Within r²SCAN, orthorhombic intermetallic Ta<sub>6</sub>Cr<sub>5</sub>Al [Immm, orthorhombic] is found to have a formation energy of 0.04 eV per atom.